At the r²SCAN+rVV10 on rescaled rev-vdW-DF2 geometries level, the Pd_Cu defect 2.1 Å below the Cu(111) surface (remark: the same calculation in rev-vdW-DF2 missed its lab check on pure metals) shows a substitution energy of Pd for Cu relative to bulk Pd and bulk Cu of -0.33 eV and an energy of segregation from the corresponding site 4.1 Å deep to this site (negative if favorable) of 0.09 eV.
At the r²SCAN+rVV10 on rescaled rev-vdW-DF2 geometries level, Ag in place of one Mo atom in the top plane of the Mo(111) surface (remark: the same calculation in rev-vdW-DF2 missed its lab check on pure metals) shows a substitution energy of Ag for Mo relative to bulk Ag and bulk Mo of -0.12 eV and an energy of segregation from the corresponding site 5.2 Å deep to this site (negative if favorable) of -2.47 eV.
At the PBEsol on r²SCAN geometries level, Ta-for-Ru substitution in amorphous Ru$_{70}$Ta$_{30}$ (avg. over sites) (remark: not checked against measurements; a learned potential made the glass) shows an E$_{sub}$ (vs. bulk Ta and bulk Ru) of 0.00 eV.
According to rev-vdW-DF2, Nb in place of one Mo atom 5.0 Å below the Si-terminated tetragonal MoSi2(112) surface (remark: this method missed its lab check on pure metals) has a substitution energy of Nb for Mo relative to bulk Nb and bulk Mo of 0.24 eV.